Calculated properties

rev-vdW-DF2 gives Ti4PtLi (P4/mmm) (-2.4% biaxial strain in the (110) plane) a volume of 16.2 Å³ per atom.
PBEsol gives RbC2N2Br (C2/m) (on the lattice of KC2N2Br) (remark: without LO-TO splitting) a top optical phonon of 2155 cm⁻¹.